Simulation summary

We ran LAK on r2SCAN geometries on an In atom (neighbours O at 2.05, 2.08, 2.12 and 2.33 Å; nearest metal In at 3.26 Å; 2.1 Å from the defect) with the most spin in its sphere at an O vacancy with one H 3.3 Å away (charge 0; as H on metal; the missing O was bonded to 3 In; the metals nearest to the vacant site are In at 1.6 Å, In at 2.1 Å, In at 2.4 Å, In at 3.1 Å and In at 3.8 Å) in a-In<sub>2</sub>O<sub>3</sub> (remark: not checked against measurements; a learned potential made the glass; the isotropic part lacks core polarization; this form is never the stable one in HSE06) and found that its ¹¹⁵In hyperfine tensor average (A<sub>xx</sub> + A<sub>yy</sub> + A<sub>zz</sub>)/3 is 1568 MHz, its principal value of A(¹¹⁵In) with the smallest magnitude is 1500 MHz, its intermediate-magnitude principal value of the ¹¹⁵In hyperfine tensor is 1502 MHz and its principal ¹¹⁵In hyperfine coupling constant of greatest magnitude is 1703 MHz.

We ran HSE06-D3(BJ)//r2SCAN+rVV10 on the reaction O-H* + O-VCl3* → (O)2VCl2* + HCl (later ligand exchange; following O-H* + VCl4 → O-VCl3* + HCl; the grafted V is bonded to one O and one OH of the surface) on amorphous SiO<sub>2</sub> with 4.1 OH/nm² (in-plane supercell area 1.45 nm²) (remark: r2SCAN+rVV10 missed its lab check on barriers; one patch of a glass that a learned potential made) and found that its activation energy E<sub>a</sub> is 0.87 eV and its reverse barrier height with respect to the products in their adsorbed state is 0.55 eV.

We ran r2SCAN on a Zn atom (bonded to 4 O and 1 H; to 4 O without the defect; 2.16 Å from the defect) at interstitial H (charge -1; as H on metal; nearest metals Ga at 1.5 Å, Zn at 2.2 Å, Ga at 2.7 Å, Ga at 3.2 Å and Zn at 3.7 Å) in a-GaZnO (Ga:Zn = 2:1) (remark: not checked against measurements; a learned potential made the glass; usually not the lowest form at this charge; without the cell's charged background, about 0.2 eV higher per unit of positive charge; with the core hole its sign may differ) and found that its initial-state Zn 1s core-level binding energy shift relative to the Zn average in the defect-free film is -0.18 eV and its initial-state Zn 1s core-level binding energy shift relative to the same atom in the defect-free structure is -0.10 eV.

When amorphous Hf<sub>2</sub>Si<sub>2</sub>O<sub>5</sub>N<sub>2</sub> with one added Mo atom (charge state +1, E<sub>F</sub> at midgap, averaged over the lowest-energy site of each cell) is calculated with r2SCAN+rVV10 on r2SCAN geometries (remark: not checked against measurements; a learned potential made the glass), the solution energy referenced to bulk Mo is 2.62 eV and the E<sub>sol</sub> (ref. free Mo atom) is -3.37 eV.

We ran transition-state theory on ωB97M-V//r2SCAN+rVV10 with a CCSD(T) cluster correction on the reaction GeCl2(g) + Cl* → GeCl3* (insertion in a surface bond) at a surface Ge atom on Cl-covered Ge(110) (1.36 nm² cell) (remark: not checked against measurements; includes the strain of a crowded layer) and found that its log10 of the rate in s⁻¹ per unoccupied site for gas-phase reactant at 1 Torr crossing the barrier at 300 °C is -7.7, its log10 of the rate in s⁻¹ per unoccupied site for gas-phase reactant at 1 Torr crossing the barrier at 400 °C is -6.4, its log10 of the rate in s⁻¹ per unoccupied site for gas-phase reactant at 1 Torr crossing the barrier at 500 °C is -5.5, its log10[k(300 °C)/s⁻¹], starting from the adsorbed state is -0.1, its log10[k(400 °C)/s⁻¹], starting from the adsorbed state is 1.6 and its log10[k(500 °C)/s⁻¹], starting from the adsorbed state is 2.8.

We ran PW6B95-D3(BJ)//ωB97X-D3(BJ) on the gas-phase conversion of the N,N'-dimethylacetamidinate complex Ir(Me-amd)(CO)<sub>2</sub> to IrH(Me-amd)(CH<sub>3</sub>O)(CO)<sub>2</sub> by oxidative addition of CH<sub>3</sub>OH (Me-amd: N,N'-dimethylacetamidinate) (remark: the same calculation in ωB97M-V missed its lab check on activation energies) and found that its activation enthalpy at 298 K relative to the separated reactants on the singlet surface is 158.3 kJ mol⁻¹.

When the Ta<sub>Zr</sub>–Ca<sub>Zr</sub> complex in monoclinic ZrO<sub>2</sub> (No. 14) (minimum-energy configuration at every charge state) is calculated with DD-r2SCAN (remark: not checked against measurements), the relaxation volume in charge state -1 with the Fermi level at the valence band maximum is 4.2 Å³, the relaxation volume of the defect with charge -1, electron chemical potential at the CBM is 3.8 Å³, the formation energy shift per percent of tensile biaxial (001) strain, q = -1, at E<sub>F</sub> = E<sub>V</sub> is -82 meV/% and the ∂E<sub>form</sub>/∂ε for [100] uniaxial loading with free lateral relaxation, tensile strain positive, charge -1, Fermi energy at the VBM is -59 meV/%.

We ran RPBE ΔSCF on r2SCAN+rVV10 geometries on an O atom (in CO; bonded to C) of the adsorbed product of the step W(CO)6 → W(CO)5* + CO* on adsorbate-free Ir (111) facet (areal coverage of 0.98 per square nanometer) (remark: its lab check passed, but had no case like this; the product may have lower forms) and found that its O 1s core-level binding energy relative to E<sub>F</sub> (calibrated against one experimental peak) is 532.01 eV.